{"formula": "ordered Mg0.125Cd0.875O", "sg": "P3m1", "xc": "DFT (r2SCAN)", "bulk modulus [GPa]": 106}
{"formula": "Cu7Zn4Si", "sg": "P-1", "xc": "DFT (r2SCAN)", "bulk modulus [GPa]": 143}
{"formula": "Cu2CdGeTe3S", "sg": "Cm", "xc": "DFT (r2SCAN)", "bulk modulus [GPa]": 56}
{"formula": "BaCuScS3", "sg": "Cmcm", "xc": "DFT (r2SCAN)", "bulk modulus [GPa]": 65}
{"formula": "MnAl15Sn8O32", "sg": "P1", "xc": "DFT (r2SCAN)", "bulk modulus [GPa]": 61}
{"formula": "ThTaN3", "sg": "Pm-3m", "xc": "DFT (r2SCAN)", "bulk modulus [GPa]": 259}
{"formula": "CrB-type YGe", "xc": "DFT (r2SCAN)", "bulk modulus [GPa]": 85}
{"formula": "Zr5NbC6", "sg": "C2/m", "xc": "DFT (LDA)", "bulk modulus [GPa]": 262}